Task: estimate the HSE06 ΔSCF on r²SCAN+rVV10 geometries result for a C atom (in a molecule with no bond to the surface; bonded to 3 H and C; one of 3 alike) of intact adsorbed AsEt3 on (101)-oriented α-cristobalite SiO$_2$ with a single-silanol surface concentration of 4.9 × 10¹⁴ cm⁻² (coverage 0.61 per nm²) (remark: its lab check passed, but had no case like this).
Answer: core-level C 1s binding energy (from the vacuum level of the adsorbate-free surface, calibrated to one measured line) 290.15 eV